Simulation summary

When HfZrPtSe6 in Cm is calculated with rVV10, the E_form is -0.9 eV atom⁻¹.
We ran PBEsol on VCu2Ge in I4/mmm (+1% uniaxial strain along [110]) and found that its volume is 13 A^3/atom.
When NbFe3Te4 in P-43m is calculated with PET-OMat-S (machine-learned potential), the longitudinal sound velocity v_l (polycrystalline) is 2.417 km/s, the polycrystalline transverse sound velocity is 1.209 km/s and the θ_D^el is 135.7 K.
When LiLuPdGe in F-43m is calculated with r²SCAN, the bulk modulus is 101 GPa.
When TiNb2 in Cmcm (+2% biaxial strain in the (100) plane) is calculated with PBEsol, the volume is 17 A^3/atom.
We ran PBEsol on UMn2Ge2 in I4/mmm (remark: doubtful: the average over energy may be far from the value at the Fermi level itself, and can even change the other way) and found that its N(E) within ~0.2 eV of E_F is 1.611 states/eV per atom.
When SrPdCu4 in P-6m2 (+0.75% biaxial strain in the (0001) plane) is calculated with PBEsol, the volume is 16 A^3/atom.
When RhCoRu2Ni2 in Cm (at 8 GPa) is calculated with HSE06 (remark: doubtful: the cells may be in different spin or electronic states, so their differences needn't come from the stated change), the volume is 12 A^3/atom.
When Nb3SnC in Cmcm (+3% biaxial strain in the (100) plane) is calculated with PBEsol, the volume is 16 A^3/atom.
When Zr2MoGe6 in C222 is calculated with r2SCAN+SOC, the E_form is -0.4 eV atom⁻¹.
We ran MS-B86bl on W2Mo in Cmcm and found that its N(E) within ~0.2 eV of E_F is 0.489 states/eV per atom.
When Y2TiCu6 in P6/mmm is calculated with MACE-MPA-0 (machine-learned potential), the E_form is -0.1 eV atom⁻¹.